Computed values

Formula	Space group	System	Theory	Result
Ga₂AlSb₃	Cmc2₁	-	HSE06	theoretical energy band gap 0.99 eV
Cs₃CrF₆	Fm-3m	-	r2SCAN+rVV10	CBM effective mass 1.75 m₀
Au3Ag7In2	P2/m	Sn substituting for In, 1 in 4	HSE06	DOS near EF (about ±0.4 eV) 0.269 states/eV per atom
monoclinic barium bismuthate	C2/m	-	r2SCAN	E_f -2.03 eV atom⁻¹